Calculated properties

| crystal | symmetry | case | functional | remark | result |
|---|---|---|---|---|---|
| Sc$_{4}$Ru$_{2}$PdGa | R-3m, #166 | (11-20)-oriented surface, 11.4-Å-thick slab | HSEsol | - | computed band gap 0.00 eV |
| Chevrel-phase KMo$_{6}$S$_{8}$ | - | neutral oxygen at an interstitial site ($\mathrm{O_{i}}$), vs. pure elements, 30 atoms/cell | r2SCAN | - | defect formation energy -0.60 eV |
| V6Mo2Mn | C2/m | (001) surface, 12.6 Å film | r2SCAN | - | mean distance to the nearest neighbour 2.442 Å; distance between the film's outermost nuclei 11.66 Å; shortest distance between two atoms 2.317 Å |
| La$_{5}$CSe$_{4}$ | I4, #79 | sulfur-on-selenium substitution (SSe), 1 in every 12 substituted | rev-vdW-DF2 | - | density of states within about 0.4 eV of the Fermi level 0.426 states/eV per atom |
| Pt | P6$_{3}$/mmc, #194 | (10-11)-oriented surface, 8.6-Å-thick slab | TM | - | density of states within about 0.4 eV of the Fermi level 1.322 states/eV per atom |
| Ba$_{4}$GaTaO$_{8}$ | Cmmm, #65 | rubidium-on-barium substitution (RbBa) (site 1 of 2), 12.5% Rb-doped | r2SCAN | - | net spin moment of the cell 1 μB; largest spin moment on one atom 0.235 μB |
| Ga$_{3}$Al$_{2}$P$_{3}$Sb$_{2}$ | Cm, #8 | sulfur-on-phosphorus substitution (SP) (site 2 of 2), 1 in every 9 substituted | r2SCAN | - | substitution energy 0.43 eV |
| CsRbLa$_{2}$O$_{4}$ | P-6m2, #187 | neutral oxygen monovacancy (VO) (site 1 of 2), supercell of 32 atoms | HLE16 | - | net spin moment of the cell 1.998 μB; largest spin moment on one atom 0.349 μB |
| Sn$_{4}$SSe$_{7}$ | - | chlorine-on-selenium substitution (ClSe) (site 7 of 7) in a sheet, 1 in every 21 substituted | SCAN+rVV10 | doubtful: it includes the strain energy of another functional's geometry | substitution energy -0.87 eV |
| Ag$_{5}$Al$_{3}$ | C2/m, #12 | (100)-oriented surface, 13.9-Å-thick slab | PBEsol | - | work function 4.36 eV |
| ZrTiVN$_{3}$ | P3m1, #156 | carbon-on-nitrogen substitution ($\mathrm{C_{N}}$) (next to 3 V and 3 Zr), 8.33% C-doped | LAK | doubtful: the cells may differ in a second way, such as a distortion that only some of them made, so their differences needn't come from the stated change | density of states within about 0.4 eV of the Fermi level 0.470 states/eV per atom |
| CoNiInSb | Pmma, #51 | - | vdW-DF-cx | - | net moment 0.17 μB/atom |